{"compound": "cubic gallium arsenide", "system": "Te–vacancy defect pair (TeAs–VGa), most favourable atomic arrangement for each defect charge", "method": "r2SCAN meta-GGA", "relaxation volume at charge -2, Fermi level at the top of the valence band [Å³]": -4.8, "relaxation volume in charge state -2 with the Fermi level at the conduction band minimum [Å³]": -40.2, "rate of change of the formation energy with equibiaxial tensile strain in (001), charge -2, Fermi level at the top of the valence band [meV/%]": 25, "dE_f/dε for uniaxial stress ∥ [110] (ε > 0 in tension, q = -2, EF = E_VBM, min. over orientations) [meV/%]": 7, "maximum strain derivative of the defect formation energy over orientations, uniaxial tension along [110], charge state -2, Fermi level at the VBM [meV/%]": 18}
{"compound": "3C-silicon carbide", "space_group": "F-43m", "system": "interstitial Fe atom (Fe_{i}), in the energetically most favorable arrangement on its migration route", "method": "HSE06 hybrid DFT", "remark": "not checked against measurements", "relaxation volume at charge +2, Fermi level at the top of the valence band [Å³]": 5.8, "relaxation volume in charge state +2 with the Fermi level at the conduction band minimum [Å³]": 4.9}
{"compound": "magnesium oxide (MgO)", "space_group": "Fm-3m", "system": "interstitial Mn atom (Mn_{i}), in the energetically most favorable arrangement on its migration route", "method": "r2SCAN meta-GGA", "remark": "a rival form or path lies close; not checked against measurements", "relaxation volume at charge +2, Fermi level at the top of the valence band [Å³]": 27.7, "relaxation volume in charge state +2 with the Fermi level at the conduction band minimum [Å³]": 47.3}
{"compound": "IrO2", "space_group": "P42/mnm", "system": "C trapped at a vacancy of Ir, C next to 3 O", "method": "r2SCAN meta-GGA", "remark": "rough, from a coarse k-mesh", "relaxation volume [Å³]": -1.6}
{"compound": "ordered Hf0.5Zr0.5O2", "space_group": "Pc", "system": "F–Y defect pair (FO–YHf), atomically ordered alloy, global-minimum geometry for each charge state q", "method": "DD-r2SCAN", "remark": "not checked against measurements", "V_rel (q = 0) [Å³]": 6.7, "biaxial strain coefficient of the formation energy, (001) plane, tensile strain positive, charge state q = 0 [meV/%]": -120, "dE_f/dε (uniaxial stress ∥ [100], tensile ε > 0, q = 0) [meV/%]": -39}
{"compound": "hexagonal lanthanum oxide", "space_group": "P-3m1", "system": "Hf–vacancy defect pair (HfLa–VO), most favourable atomic arrangement for each defect charge", "method": "HSE06 hybrid DFT", "remark": "not checked against measurements", "relaxation volume at charge +1, Fermi level at the top of the valence band [Å³]": -2.6, "relaxation volume in charge state +1 with the Fermi level at the conduction band minimum [Å³]": -1.7, "rate of change of the formation energy with equibiaxial tensile strain in (001), charge +1, Fermi level at the top of the valence band [meV/%]": 81, "dE_f/dε for uniaxial stress ∥ [100] (ε > 0 in tension, q = +1, EF = E_VBM, min. over orientations) [meV/%]": -11, "maximum strain derivative of the defect formation energy over orientations, uniaxial tension along [100], charge state +1, Fermi level at the VBM [meV/%]": 54}
{"compound": "wurtzite AlN", "space_group": "P63mc", "system": "Ge on Al's site next to Mg on Al's site, in its lowest form at each charge", "method": "HSEsol", "remark": "not checked against measurements", "relaxation volume at charge +1, Fermi level at the top of the valence band [Å³]": 5.5, "relaxation volume in charge state +1 with the Fermi level at the conduction band minimum [Å³]": 12.3, "rate of change of the formation energy with equibiaxial tensile strain in (001), charge +1, Fermi level at the top of the valence band [meV/%]": -52, "dE_f/dε for uniaxial stress ∥ [100] (ε > 0 in tension, q = +1, EF = E_VBM, min. over orientations) [meV/%]": -20, "maximum strain derivative of the defect formation energy over orientations, uniaxial tension along [100], charge state +1, Fermi level at the VBM [meV/%]": -18}
{"compound": "zinc-blende gallium phosphide", "system": "Ru-for-Ga substitution (RuGa), most favourable atomic arrangement for each defect charge", "method": "r2SCAN meta-GGA", "remark": "not checked against measurements", "V_rel (q = 0) [Å³]": -4.1, "minimum dE_f/dε over defect orientations for biaxial tensile strain in the (001) plane, charge state 0 [meV/%]": -10, "maximum dE_f/dε over defect orientations for biaxial tensile strain in the (001) plane, charge state 0 [meV/%]": 44, "lowest slope of formation energy vs. tensile strain among defect orientations, uniaxial stress along [110], charge 0 [meV/%]": -38, "maximum ∂E_form/∂ε over orientations, uniaxial tension along [110] with lateral relaxation, charge state 0 [meV/%]": 28}
{"compound": "theta-TaN", "space_group": "P-6m2", "system": "interstitial He, in the lowest form on its migration path", "method": "r2SCAN meta-GGA", "remark": "a doubtful electronic state; not checked against measurements", "relaxation volume [Å³]": 4.6}
{"compound": "cuprite cuprous oxide", "system": "Na–vacancy defect pair (NaCu–VCu), most favourable atomic arrangement for each defect charge", "method": "r2SCAN meta-GGA", "remark": "not checked against measurements", "relaxation volume at charge -1, Fermi level at the top of the valence band [Å³]": -8.5, "relaxation volume in charge state -1 with the Fermi level at the conduction band minimum [Å³]": -11.5, "lower bound over defect orientations of the formation energy change per unit tensile biaxial strain in the (001) plane, charge -1, Fermi level at VBM [meV/%]": -2, "maximum dE_f/dε over defect orientations for biaxial tensile strain in the (001) plane, q = -1, EF at the VBM [meV/%]": 56, "dE_f/dε for uniaxial stress ∥ [110] (ε > 0 in tension, q = -1, EF = E_VBM, min. over orientations) [meV/%]": -11, "maximum strain derivative of the defect formation energy over orientations, uniaxial tension along [110], charge state -1, Fermi level at the VBM [meV/%]": 34}
{"compound": "cubic BAs", "space_group": "F-43m", "system": "interstitial C, in the lowest form on its migration path", "method": "HSE06 hybrid DFT", "remark": "not checked against measurements", "V_rel (q = 0) [Å³]": 12.3}
{"compound": "Ni", "space_group": "Fm-3m", "system": "I migration by the interstitial mechanism, ferromagnetic, at rest I takes a site of Ni and pushes that atom out, at the highest saddle for diffusion in three dimensions, I next to 8 Ni, host Ni displaced off the lattice sites", "method": "RPBE", "remark": "rough, from a coarse k-mesh", "relaxation volume [Å³]": 35.2}
{"compound": "ruthenium (Ru)", "space_group": "P6_3/mmc", "system": "one argon atom captured by a single vacancy, Ar coordinated by 12 Ru", "method": "r2SCAN meta-GGA", "remark": "rough, from a coarse k-mesh", "relaxation volume [Å³]": 7.1}
{"compound": "cubic diamond (carbon)", "system": "As–Be defect pair (AsC–BeC), most favourable atomic arrangement for each defect charge", "method": "HSE06 hybrid DFT", "relaxation volume at charge -1, Fermi level at the top of the valence band [Å³]": 13.8, "relaxation volume in charge state -1 with the Fermi level at the conduction band minimum [Å³]": 12.9, "rate of change of the formation energy with equibiaxial tensile strain in (001), charge -1, Fermi level at the top of the valence band [meV/%]": -711, "dE_f/dε for uniaxial stress ∥ [110] (ε > 0 in tension, q = -1, EF = E_VBM, min. over orientations) [meV/%]": -372, "maximum strain derivative of the defect formation energy over orientations, uniaxial tension along [110], charge state -1, Fermi level at the VBM [meV/%]": -332}
{"compound": "theta-alumina", "system": "F–F defect pair (FO–FO), most favourable atomic arrangement for each defect charge", "method": "DD-r2SCAN", "remark": "the pair may not be bound; not checked against measurements", "relaxation volume at charge +2, Fermi level at the top of the valence band [Å³]": 3.3, "relaxation volume in charge state +2 with the Fermi level at the conduction band minimum [Å³]": 17.8, "rate of change of the formation energy with equibiaxial tensile strain in (001), charge +2, Fermi level at the top of the valence band [meV/%]": -72, "formation energy change per unit tensile strain under [100] uniaxial stress, q = +2, EF at the valence band maximum [meV/%]": 14}
{"compound": "β-gallium oxide", "space_group": "C2/m", "system": "N–Zn defect pair (NO–ZnGa), most favourable atomic arrangement for each defect charge", "method": "r2SCAN meta-GGA", "remark": "the pair may not be bound; not checked against measurements", "relaxation volume at charge -1, Fermi level at the top of the valence band [Å³]": 5.8, "relaxation volume in charge state -1 with the Fermi level at the conduction band minimum [Å³]": -1.4}
{"compound": "hafnium oxide (HfO2)", "space_group": "Pca2_1", "system": "Sc–Sc defect pair (ScHf–ScHf), most favourable atomic arrangement for each defect charge", "method": "HSE06 hybrid DFT", "remark": "not checked against measurements", "V_rel (q = 0) [Å³]": 3.6, "biaxial strain coefficient of the formation energy, (001) plane, tensile strain positive, charge state q = 0 [meV/%]": 2, "dE_f/dε (uniaxial stress ∥ [100], tensile ε > 0, q = 0) [meV/%]": 49}
{"compound": "wurtzite ZnO", "space_group": "P63mc", "system": "Se on O's site, in its lowest form at each charge", "method": "HSEsol", "remark": "not checked against measurements", "relaxation volume at charge +1, Fermi level at the top of the valence band [Å³]": 16.5, "relaxation volume in charge state +1 with the Fermi level at the conduction band minimum [Å³]": 18.9, "rate of change of the formation energy with equibiaxial tensile strain in (001), charge +1, Fermi level at the top of the valence band [meV/%]": -218, "formation energy change per unit tensile strain under [100] uniaxial stress, q = +1, EF at the valence band maximum [meV/%]": -60}
{"compound": "tantalum disilicide (TaSi2)", "space_group": "P6_222", "system": "B interstitial migration, transition state (highest barrier) for (001) in-plane diffusion, B surrounded by 2 Si and 1 Ta, host Si off its lattice positions", "method": "r2SCAN meta-GGA", "remark": "rough, from a coarse k-mesh", "relaxation volume [Å³]": 9.1}
{"compound": "sinoite (disilicon dinitride oxide)", "system": "Bi-for-Si substitution (BiSi), most favourable atomic arrangement for each defect charge", "method": "DD-r2SCAN", "remark": "a doubtful state; not checked against measurements", "relaxation volume at charge -1, Fermi level at the top of the valence band [Å³]": 18.2, "relaxation volume in charge state -1 with the Fermi level at the conduction band minimum [Å³]": 8.1, "rate of change of the formation energy with equibiaxial tensile strain in (001), charge -1, Fermi level at the top of the valence band [meV/%]": -340, "formation energy change per unit tensile strain under [100] uniaxial stress, q = -1, EF at the valence band maximum [meV/%]": -214}
{"compound": "rutile tin dioxide", "system": "N–Nb defect pair (NO–NbSn), most favourable atomic arrangement for each defect charge", "method": "r2SCAN meta-GGA", "remark": "not checked against measurements", "V_rel (q = 0) [Å³]": 0.3, "biaxial strain coefficient of the formation energy, (001) plane, tensile strain positive, charge state q = 0 [meV/%]": -19, "dE_f/dε (uniaxial stress ∥ [100], tensile ε > 0, q = 0) [meV/%]": -4}
{"compound": "wurtzite GaN", "space_group": "P63mc", "system": "Ca on Ga's site next to Mn on Ga's site, in its lowest form at each charge", "method": "HSE06 hybrid DFT", "remark": "not checked against measurements", "relaxation volume at charge -1, Fermi level at the top of the valence band [Å³]": 12.2, "relaxation volume in charge state -1 with the Fermi level at the conduction band minimum [Å³]": 6.1, "rate of change of the formation energy with equibiaxial tensile strain in (001), charge -1, Fermi level at the top of the valence band [meV/%]": -285, "dE_f/dε for uniaxial stress ∥ [100] (ε > 0 in tension, q = -1, EF = E_VBM, min. over orientations) [meV/%]": -107, "maximum strain derivative of the defect formation energy over orientations, uniaxial tension along [100], charge state -1, Fermi level at the VBM [meV/%]": -92}
{"compound": "diamond-cubic germanium", "space_group": "Fd-3m", "system": "B–S defect pair (BGe–SGe), most favourable atomic arrangement for each defect charge", "method": "r2SCAN meta-GGA", "V_rel (q = 0) [Å³]": -17.6, "minimum dE_f/dε over defect orientations for biaxial tensile strain in the (001) plane, charge state 0 [meV/%]": 79, "maximum dE_f/dε over defect orientations for biaxial tensile strain in the (001) plane, charge state 0 [meV/%]": 115, "lowest slope of formation energy vs. tensile strain among defect orientations, uniaxial stress along [110], charge 0 [meV/%]": 3, "maximum ∂E_form/∂ε over orientations, uniaxial tension along [110] with lateral relaxation, charge state 0 [meV/%]": 75}
{"compound": "zinc-blende InP", "space_group": "F-43m", "system": "In on P's site, in its lowest form at each charge", "method": "HSE06 hybrid DFT", "relaxation volume at charge +1, Fermi level at the top of the valence band [Å³]": 21.0, "relaxation volume in charge state +1 with the Fermi level at the conduction band minimum [Å³]": 35.1, "rate of change of the formation energy with equibiaxial tensile strain in (001), charge +1, Fermi level at the top of the valence band [meV/%]": -84, "formation energy change per unit tensile strain under [110] uniaxial stress, q = +1, EF at the valence band maximum [meV/%]": -42}
{"compound": "zinc-blende Si0.5Ge0.5", "system": "W-for-Si substitution (WSi), atomically ordered alloy, global-minimum geometry for each charge state q", "method": "HSE06 hybrid DFT", "remark": "not checked against measurements", "V_rel (q = 0) [Å³]": 7.4, "biaxial strain coefficient of the formation energy, (001) plane, tensile strain positive, charge state q = 0 [meV/%]": -51, "dE_f/dε (uniaxial stress ∥ [110], tensile ε > 0, q = 0) [meV/%]": -25}
{"compound": "c-boron nitride", "system": "interstitial Cr atom (Cr_{i}), in the energetically most favorable arrangement on its migration route", "method": "DFT (PBEsol)", "remark": "not checked against measurements", "relaxation volume at charge +2, Fermi level at the top of the valence band [Å³]": 16.7, "relaxation volume in charge state +2 with the Fermi level at the conduction band minimum [Å³]": 17.6}
{"compound": "hafnium silicate (HfSiO4)", "space_group": "I4_1/amd", "system": "N–P defect pair (NO–PSi), most favourable atomic arrangement for each defect charge", "method": "r2SCAN meta-GGA", "remark": "not checked against measurements", "relaxation volume at charge -2, Fermi level at the top of the valence band [Å³]": 8.3, "relaxation volume in charge state -2 with the Fermi level at the conduction band minimum [Å³]": 0.3, "rate of change of the formation energy with equibiaxial tensile strain in (001), charge -2, Fermi level at the top of the valence band [meV/%]": -46, "dE_f/dε for uniaxial stress ∥ [100] (ε > 0 in tension, q = -2, EF = E_VBM, min. over orientations) [meV/%]": -25, "maximum strain derivative of the defect formation energy over orientations, uniaxial tension along [100], charge state -2, Fermi level at the VBM [meV/%]": -19}
{"compound": "baddeleyite (zirconia)", "system": "Nb–vacancy defect pair (NbZr–VO), most favourable atomic arrangement for each defect charge", "method": "HSE06 hybrid DFT", "remark": "not checked against measurements", "relaxation volume at charge +1, Fermi level at the top of the valence band [Å³]": -5.4, "relaxation volume in charge state +1 with the Fermi level at the conduction band minimum [Å³]": -6.0, "rate of change of the formation energy with equibiaxial tensile strain in (001), charge +1, Fermi level at the top of the valence band [meV/%]": 111, "formation energy change per unit tensile strain under [100] uniaxial stress, q = +1, EF at the valence band maximum [meV/%]": 58}
{"compound": "calcium fluoride (CaF2)", "space_group": "Fm-3m", "system": "interstitial vanadium atom, in the energetically most favorable arrangement on its migration route", "method": "DFT (PBEsol)", "remark": "depends on the cell's size; not checked against measurements", "relaxation volume at charge +2, Fermi level at the top of the valence band [Å³]": 21.2, "relaxation volume in charge state +2 with the Fermi level at the conduction band minimum [Å³]": 42.8}
{"compound": "rhombohedral lanthanum aluminate", "system": "Mg–vacancy defect pair (MgAl–VAl), most favourable atomic arrangement for each defect charge", "method": "DD-r2SCAN", "remark": "rough, as the host's stress is far from linear; the pair may not be bound; not checked against measurements", "relaxation volume at charge -4, Fermi level at the top of the valence band [Å³]": 17.3, "relaxation volume in charge state -4 with the Fermi level at the conduction band minimum [Å³]": 22.7, "rate of change of the formation energy with equibiaxial tensile strain in (001), charge -4, Fermi level at the top of the valence band [meV/%]": -337, "dE_f/dε for uniaxial stress ∥ [100] (ε > 0 in tension, q = -4, EF = E_VBM, min. over orientations) [meV/%]": -107, "maximum strain derivative of the defect formation energy over orientations, uniaxial tension along [100], charge state -4, Fermi level at the VBM [meV/%]": -65}
{"compound": "β-Si3N4", "space_group": "P63/m", "system": "C on Si's site next to Hf on Si's site, in its lowest form at each charge", "method": "HSE06 hybrid DFT", "remark": "not checked against measurements", "V_rel (q = 0) [Å³]": 4.9, "biaxial strain coefficient of the formation energy, (001) plane, tensile strain positive, charge state q = 0 [meV/%]": -254, "lowest slope of formation energy vs. tensile strain among defect orientations, uniaxial stress along [100], charge 0 [meV/%]": -242, "maximum ∂E_form/∂ε over orientations, uniaxial tension along [100] with lateral relaxation, charge state 0 [meV/%]": 38}
{"compound": "bixbyite indium oxide", "space_group": "Ia-3", "system": "Ga–Ga defect pair (GaIn–GaIn), most favourable atomic arrangement for each defect charge", "method": "HSE06 hybrid DFT", "remark": "not checked against measurements", "relaxation volume at charge +1, Fermi level at the top of the valence band [Å³]": -13.6, "relaxation volume in charge state +1 with the Fermi level at the conduction band minimum [Å³]": -7.6}